DFT results

rev-vdW-DF2 run on trigonal ZrS2O6 [P-3m1], fixed ZrSe2O6 cell finished: bulk modulus B = 24 GPa
DFT-LDA run on rhombohedral AlGa4N2As3 [R3m] finished: electronic density of states near the Fermi level (within about 0.2 eV) = 0.073 states/eV per atom
DFT (PBEsol) run on orthorhombic Zn2Hg4MgSe7 [Imm2] finished: cell volume per atom = 26.6 Å³/atom
MACE-MPA-0 (machine-learned potential) run on Sb3InTe6 [R-3m], R-3m order with 0% unlike pairs (remark: doubtful: it includes the strain energy of another functional's geometry) finished: heat of formation = -0.19 eV/atom